crystal & symmetry & case & method & result \\
\hline
KSb & P2$_1$/c, #14 & Se dopant on a Sb site, 4e position (0.32, 0.6, 0.29), grown under conditions most conducive to this defect & r²SCAN+rVV10 with HSE06 band edges & defect formation energy at the valence band maximum (q = +1) 0.68 eV; defect formation energy at the valence band maximum (q = 0) 1.21 eV; defect formation energy at the valence band maximum (q = -1) 2.00 eV; defect formation energy at the valence band maximum (q = -2) 3.45 eV; defect formation energy at the valence band maximum (q = -3) 4.96 eV \\
γ-manganese tetraphosphide & - & (110) face, terminated by P over P and MnP, from the bulk band edges & DFT (r2SCAN) & electron affinity 4.34 eV \\
CaGa$_2$ & P6$_3$/mmc, #194 & (10$\bar{1}$2) face, terminated by Ga over Ga and 2 Ca & DFT (r2SCAN) & directionally averaged tensile surface stress 0.6 N/m \\
ordered Mg$_{0.5}$Cd$_{0.5}$Te & Pmc2$_1$, #26 & Mg vacancy hopping, ion charge: 2, path: the easiest & HSE06 on a learned potential's paths & barrier height for migration 0.88 eV \\